First-principles data

| crystal | space group | functional | result |
|---|---|---|---|
| TaV$_4$B$_6$ | Cmmm | r2SCAN | interband ε2 (0.5 eV) 75; interband ε2 (0.75 eV) 42; interband ε2 (1 eV) 34; interband ε2 (1.25 eV) 34; interband ε2 (1.5 eV) 29; interband ε2 (2 eV) 19 |
| CoRuGaGe | F-43m | r2SCAN | states at the Fermi level 0.30 per eV per atom |
| Sr$_4$GaNbO$_8$ | P2$_1$/c | r2SCAN | computed band gap 3.71 eV |
| HfZn$_3$ | R-3m | r2SCAN | mean Bader charge (Hf) 1.39 e; mean Bader charge (Zn) -0.46 e |
| Ag$_3$Ni$_2$RhO$_6$ | C2/m | r²SCAN+U | electrons per atom (filled shells, Ag 4d) 9.8; band centre from the Fermi level (filled shells, Ag 4d) -3.20 eV; electrons per atom (filled shells, Ni 3d) 8.2; band centre from the Fermi level (filled shells, Ni 3d) -3.26 eV; electrons per atom (filled shells, Rh 4d) 7.0; band centre from the Fermi level (filled shells, Rh 4d) -3.17 eV |
| Ba$_4$FePu$_3$O$_{12}$ | P-1 | r²SCAN+U | net moment 0.40 μB/atom |
| Ag$_2$Au$_4$Zn$_3$ | C2/m | r2SCAN | shear modulus 25.6 GPa; Young's modulus 72.0 GPa; Poisson ratio 0.40; density 13.6 g/cm³; hydrostatic bulk modulus 126 GPa; universal anisotropy index 4.0 |
| LaNi$_2$GaSn | P4/nmm | r2SCAN | plasma frequency 4.15 eV; rms Fermi velocity 3.88 ×10⁵ m/s; resistivity times mean free path 11.8 ×10⁻¹⁶ Ω m²; lowest plasma frequency 3.52 eV; highest plasma frequency 4.43 eV; resistivity times mean free path along best axis 9.93 ×10⁻¹⁶ Ω m² |